First-principles data

r2SCAN predicts that the Sc_{Al}–Zr_{Al} center in aluminium nitride (AlN) (lowest-energy configuration for each charge state) (remark: not checked against measurements) has a relaxation volume (charge +1, Fermi level at the valence band top) of 15.5 Å³, a relaxation volume (charge +1, Fermi level at the conduction band bottom) of 22.3 Å³, a slope of the formation energy with tensile biaxial strain in the (001) plane (charge +1, Fermi level at the valence band top) of -321 meV/%, a slope of the formation energy with tensile strain under uniaxial stress along [100] (charge +1, Fermi level at the valence band top, minimum over orientations) of -119 meV/% and a slope of the formation energy with tensile strain under uniaxial stress along [100] (charge +1, Fermi level at the valence band top, maximum over orientations) of -112 meV/%.
DD-r²SCAN predicts that the C_{O}–Sr_{Hf} center in orthorhombic hafnium(IV) oxide (HfO2) in Pca21, no. 29 (lowest-energy configuration for each charge state) (remark: not checked against measurements) has a relaxation volume (charge -1, Fermi level at the valence band top) of 16.6 Å³ and a relaxation volume (charge -1, Fermi level at the conduction band bottom) of 14.8 Å³.
PBEsol gives Cu_{i} in α-quartz germanium(IV) oxide in P3121, no. 152 (at the energy minimum of the migration path) (remark: a rival form or path lies close; not checked against measurements) a relaxation volume (charge +2, Fermi level at the valence band top) of 5.2 Å³ and a relaxation volume (charge +2, Fermi level at the conduction band bottom) of 15.2 Å³.
r2SCAN predicts that the Al_{Zr}–W_{Hf} center in hafnium zirconate (HfZrO4) in Pc, no. 7 (alloy with ordered site occupancies, energetically preferred defect structure taken separately for each charge) (remark: not checked against measurements) has a relaxation volume (charge -1, Fermi level at the valence band top) of -4.8 Å³ and a relaxation volume (charge -1, Fermi level at the conduction band bottom) of -6.9 Å³.
HSE06 gives W_{In} in indium monophosphide (InP) (lowest-energy configuration for each charge state) a relaxation volume (charge 0) of -9.9 Å³, a slope of the formation energy with tensile biaxial strain in the (001) plane (charge 0) of 40 meV/% and a slope of the formation energy with tensile strain under uniaxial stress along [110] (charge 0) of 20 meV/%.
r2SCAN predicts that the B_{Mg}–Ti_{Mg} center in magnesium monoxide (MgO) (lowest-energy configuration for each charge state) (remark: not checked against measurements) has a relaxation volume (charge +1, Fermi level at the valence band top) of 6.6 Å³ and a relaxation volume (charge +1, Fermi level at the conduction band bottom) of 16.4 Å³.
DD-r²SCAN predicts that Be on Si's site next to interstitial H in 4H-SiC in P63mc (in its lowest form at each charge) (remark: not checked against measurements) has a relaxation volume (charge -1, Fermi level at the valence band top) of 2.9 Å³, a relaxation volume (charge -1, Fermi level at the conduction band bottom) of 2.4 Å³, a slope of the formation energy with tensile biaxial strain in the (001) plane (charge -1, Fermi level at the valence band top) of 35 meV/% and a slope of the formation energy with tensile strain under uniaxial stress along [100] (charge -1, Fermi level at the valence band top) of 14 meV/%.
HSE06 gives Ga on Al's site next to a vacancy of O in α-Al2O3 in R-3c (in its lowest form at each charge) (remark: not checked against measurements) a relaxation volume (charge 0) of 1.3 Å³, a slope of the formation energy with tensile biaxial strain in the (001) plane (charge 0) of -25 meV/%, a slope of the formation energy with tensile strain under uniaxial stress along [100] (charge 0, minimum over orientations) of -52 meV/% and a slope of the formation energy with tensile strain under uniaxial stress along [100] (charge 0, maximum over orientations) of 30 meV/%.
r2SCAN predicts that the Au_{Si}–H_{i} center in elemental silicon (Si) (lowest-energy configuration for each charge state) (remark: the spin is unsure) has a relaxation volume (charge 0) of 6.3 Å³, a slope of the formation energy with tensile biaxial strain in the (001) plane (charge 0, minimum over orientations) of -103 meV/%, a slope of the formation energy with tensile biaxial strain in the (001) plane (charge 0, maximum over orientations) of -21 meV/%, a slope of the formation energy with tensile strain under uniaxial stress along [110] (charge 0, minimum over orientations) of -87 meV/% and a slope of the formation energy with tensile strain under uniaxial stress along [110] (charge 0, maximum over orientations) of -3 meV/%.
r2SCAN gives the Sn_{Si}–Zr_{Si} center in α-quartz silicon(IV) oxide in P3221, no. 154 (lowest-energy configuration for each charge state) (remark: the pair may not be bound; not checked against measurements) a relaxation volume (charge 0) of 34.7 Å³, a slope of the formation energy with tensile biaxial strain in the (001) plane (charge 0) of -149 meV/%, a slope of the formation energy with tensile strain under uniaxial stress along [100] (charge 0, minimum over orientations) of -96 meV/% and a slope of the formation energy with tensile strain under uniaxial stress along [100] (charge 0, maximum over orientations) of -23 meV/%.
r2SCAN predicts that the Mn_{Ga}–Sn_{Ga} center in gallium mononitride (GaN) (lowest-energy configuration for each charge state) (remark: not checked against measurements) has a relaxation volume (charge 0) of 10.4 Å³, a slope of the formation energy with tensile biaxial strain in the (001) plane (charge 0) of -195 meV/%, a slope of the formation energy with tensile strain under uniaxial stress along [100] (charge 0, minimum over orientations) of -70 meV/% and a slope of the formation energy with tensile strain under uniaxial stress along [100] (charge 0, maximum over orientations) of -59 meV/%.
RPBE predicts that the Ta_{Nb}–V_{Nb} center in columbium (Nb) (at the energy minimum of the migration path) (remark: the same calculation in PBEsol missed its lab check) has a relaxation volume of -7.6 Å³.
r2SCAN predicts that Fe on Ga's site next to a vacancy of Ga in zinc-blende GaAs in F-43m (in the lowest form on its migration path) (remark: this method missed its lab check) has a relaxation volume (charge -3, Fermi level at the valence band top) of -13.6 Å³ and a relaxation volume (charge -3, Fermi level at the conduction band bottom) of -66.8 Å³.
DD-r²SCAN gives the Si_{La}–Si_{La} center in A-type lanthanum sesquioxide (lowest-energy configuration for each charge state) (remark: not checked against measurements) a relaxation volume (charge 0) of -7.5 Å³, a slope of the formation energy with tensile biaxial strain in the (001) plane (charge 0) of 328 meV/%, a slope of the formation energy with tensile strain under uniaxial stress along [100] (charge 0, minimum over orientations) of 21 meV/% and a slope of the formation energy with tensile strain under uniaxial stress along [100] (charge 0, maximum over orientations) of 94 meV/%.
r2SCAN gives the F_{O}–Li_{Be} center in α-beryllium monoxide (lowest-energy configuration for each charge state) (remark: not checked against measurements) a relaxation volume (charge 0) of 5.0 Å³, a slope of the formation energy with tensile biaxial strain in the (001) plane (charge 0) of -123 meV/%, a slope of the formation energy with tensile strain under uniaxial stress along [100] (charge 0, minimum over orientations) of -52 meV/% and a slope of the formation energy with tensile strain under uniaxial stress along [100] (charge 0, maximum over orientations) of -43 meV/%.
r2SCAN predicts that the C_{O}–Sn_{Ga} center in monoclinic gallium sesquioxide (lowest-energy configuration for each charge state) (remark: not checked against measurements) has a relaxation volume (charge -1, Fermi level at the valence band top) of 16.6 Å³, a relaxation volume (charge -1, Fermi level at the conduction band bottom) of 9.4 Å³, a slope of the formation energy with tensile biaxial strain in the (001) plane (charge -1, Fermi level at the valence band top) of -284 meV/% and a slope of the formation energy with tensile strain under uniaxial stress along [100] (charge -1, Fermi level at the valence band top) of -82 meV/%.
HSE06 predicts that Pd_{Ga} in CuAu-I ordered InGaAs2 in P-4m2, no. 115 (alloy with ordered site occupancies, energetically preferred defect structure taken separately for each charge) (remark: the spin is unsure; not checked against measurements) has a relaxation volume (charge 0) of -3.1 Å³, a slope of the formation energy with tensile biaxial strain in the (001) plane (charge 0) of -80 meV/%, a slope of the formation energy with tensile strain under uniaxial stress along [100] of the tetragonal cell (charge 0, minimum over orientations) of -75 meV/% and a slope of the formation energy with tensile strain under uniaxial stress along [100] of the tetragonal cell (charge 0, maximum over orientations) of -4 meV/%.
HSE06 gives O on P's site next to Zn on Ga's site in zinc-blende GaP in F-43m (in its lowest form at each charge) (remark: not checked against measurements) a relaxation volume (charge 0) of -12.0 Å³, a slope of the formation energy with tensile biaxial strain in the (001) plane (charge 0) of 75 meV/%, a slope of the formation energy with tensile strain under uniaxial stress along [110] (charge 0, minimum over orientations) of 9 meV/% and a slope of the formation energy with tensile strain under uniaxial stress along [110] (charge 0, maximum over orientations) of 64 meV/%.
r2SCAN predicts that F_{i} in orthorhombic molybdenum mononitride (MoN) in Pnma, no. 62 (minimum-energy F site, neighbors: 3 Mo and 4 N, with N dislodged from host lattice sites) (remark: rough, from a coarse k-mesh) has a relaxation volume of 14.2 Å³.
r2SCAN predicts that interstitial C next to a vacancy of Hf in HfSi in Pnma (remark: another form may be the real one) has a relaxation volume (192-site supercell) of -0.6 Å³, a distance from the defect atom to the nearest Si atom of 1.97 Å, a distance from the C defect atom to the center of the vacant site of 1.72 Å and a Bader charge of the C defect atom of -2.19 e.
r2SCAN predicts that interstitial Hf in monoclinic ZrO2 in P21/c (in the lowest form on its migration path) (remark: a rival form or path lies close; energies and stresses disagree on it; not checked against measurements) has a relaxation volume (charge +2, Fermi level at the valence band top) of 15.7 Å³ and a relaxation volume (charge +2, Fermi level at the conduction band bottom) of 16.0 Å³.
HSE06 predicts that vanadium on the Sn site in rutile tin(IV) oxide (lowest-energy configuration for each charge state) (remark: not checked against measurements) has a relaxation volume (charge 0) of -7.4 Å³.